GaTi2Ge3 (113) (Amm2, #38) by r2SCAN meta-GGA → r2SCAN-calculated energy of nondissociative adsorption of N2 -0.67 eV
SnMn4Sr7Sb4O24 (P1, #1) by HSE06 hybrid DFT → magnetization M 0.40 μB/atom
orthorhombic PtSi (Pnma), (101) surface by r2SCAN meta-GGA (remark: on (101), with the saddle 0.72 eV below the gas) → energy barrier for dissociating gaseous H2S on the surface (r²SCAN) 0.00 eV
Ti8La8Sb7PO48 (P312, #149) by HSE06 hybrid DFT → computed band gap with SOC 4.57 eV, D_calc 5.45 g cm⁻³, formation energy ΔEcp relative to the most competing phases 36 meV/atom
Ga8Pt2Co3 (Cmmm, #65) by DFT (PBEsol) → magnetization M 0.00 μB/atom
Fe2YB2 (I4/mmm, #139) by r2SCAN meta-GGA (remark: the magnetic order is undecided) → maximum local magnetic moment 1.70 μB, magnetic polarization J 0.58 T, absolute DOS spin polarization at EF 7 %, lowest energy among non-FM spin configurations, referenced to FM 1 meV per magnetic atom
Zn3Cs2GeSb4 (C222, #21) by r2SCAN meta-GGA → D_calc 5.36 g cm⁻³, formation energy ΔEcp relative to the most competing phases 39 meV/atom, E_coh per atom 2.28 eV/atom, density of states at the Fermi level 0.31 per eV per atom
AlAcO3 (Pm-3m, #221) by HSE06 hybrid DFT → min[E_CB2(k) − E_CB1(k)] for k near the CBM (HSE06, up to 5 eV) 0.00 eV
V6AuAl (Pm-3) by r2SCAN meta-GGA → maximum local magnetic moment 1.03 μB, magnetic polarization J 0.00 T, absolute DOS spin polarization at EF 0.00 %, lowest energy among non-FM spin configurations, referenced to FM -13 meV per magnetic atom
AlSc2H2 (P-3m1, #164) by r2SCAN meta-GGA → modulus of rigidity (G) 48 GPa, E 120 GPa
AlTe (P-3m1, #164) by r2SCAN+rVV10 → modulus of rigidity (G) 15 GPa, E 37 GPa
Mn3ZnSr8Ge8O4S24 (I-4, #82) by r2SCAN meta-GGA (remark: the magnetic order is undecided) → magnetization M 0.10 μB/atom
Ba3ZrNb2O9 (P63/mmc) by HSE06 hybrid DFT → magnetization M 0.00 μB/atom
Pd4Au (Immm) by r2SCAN meta-GGA (remark: the magnetic order is undecided) → magnetization M 0.26 μB/atom
Sn5Ni3Li4O16 (P1, #1) by r2SCAN+U → computed band gap 0.42 eV
Al3Hf2C4 (0001) (P63/mmc, #194) by RPBE → nitrogen adsorption energy calculated with the RPBE functional -0.62 eV